DFT results

| Crystal | Symmetry | Theory | Result |
|---|---|---|---|
| SrPr2Sc2O7 | I4/mmm, No. 139 | r²SCAN | ab-plane hole mass 2.6 m₀; m*_h,∥c 1.2 m₀ |
| Cm2SiO4(CO3) | P-1, No. 2 | r²SCAN | hole mass 16° off [1−10] 4.2 m₀; hole mass 17° off [110] 7.5 m₀ |
| NpHBr5 | C2/c, No. 15 | r2SCAN+rVV10 | hole eff. mass (2° from c) 2.0 m₀; effective hole mass along a direction tilted 2° from the normal to the b–c plane 2.3 m₀ |
| RbRaNbS4 | P2_1/m, No. 11 | r2SCAN+rVV10 | hole mass along the b-axis 0.84 m₀; hole eff. mass (19° from a) 3.2 m₀; hole effective mass at 19° from the c* axis 19 m₀ |
| Na5ClF4 | C2/m, No. 12 | r²SCAN | hole mass along the b-axis 0.48 m₀ |
| AlSnF5 | Immm, No. 71 | r²SCAN | hole effective mass along a 1.1 m₀; hole mass along the b-axis 35 m₀; m*_h,∥c 49 m₀ |
| LiCuRhF6 | C2/c, No. 15 | r²SCAN | hole mass along the b-axis 6.0 m₀; hole eff. mass (10° from a) 12 m₀; hole effective mass at 10° from the c* axis 17 m₀ |
| K3Ti(O2)2F3 | Cmcm | r²SCAN | hole mass along the b-axis 7.8 m₀; hole effective mass along a 11 m₀; m*_h,∥c 31 m₀ |
| KLaSe2 | R-3m, No. 166 | r2SCAN+rVV10 | ab-plane hole mass 0.95 m₀; m*_h,∥c 3.0 m₀ |
| ScAsO3 | C2/c, No. 15 | r²SCAN | hole eff. mass (6° from a) 4.7 m₀; hole effective mass at 6° from the c* axis 10 m₀; hole mass along the b-axis 12 m₀ |
| Sr8Ge3N4 | Cc, No. 9 | r2SCAN+rVV10 | hole mass 7° off [101] 0.37 m₀; hole mass 8° off [10−1] 4.6 m₀; hole mass along the b-axis 6.3 m₀ |
| double perovskite LiNd2OsO6 | - | r²SCAN | hole effective mass at 8° from the c* axis 2.1 m₀; hole mass along the b-axis 3.3 m₀; hole eff. mass (8° from a) 4.1 m₀ |